DFT results

Crystal, Case, Functional, Remark, Result
interstitial O in amorphous In-Ga-Zn-O with an In:Ga:Zn atomic ratio of 1:1:2, "at a site where it rests at charge 0 as a peroxide ion, with O bonded to In at 2.17 Å, Zn at 2.25 Å, In at 2.31 Å, and O bonded to Zn at 1.95 Å, In at 2.12 Å", HISS, "a learned potential made the glass; not checked against measurements, and a related check on crystals missed; a single hole may be bound too weakly; one site in one model", effective electron–electron correlation energy U -1.10 eV
oxygen interstitial (O_i) in the vicinity of the monolayer WS2/a-HfO2 interface, "0.1 Å into the monolayer WS2 from interface 1, bonded to 1 S at charge 0, bonded to 1 H + 1 Hf at charge -2", r2SCAN+rVV10, one site in one model; the defect moves or rebonds away from this site; its depth differs with its charge; the same calculation in HSE06 missed its lab check, U_eff = E(q+1) + E(q−1) − 2E(q) at q = -1 -1.66 eV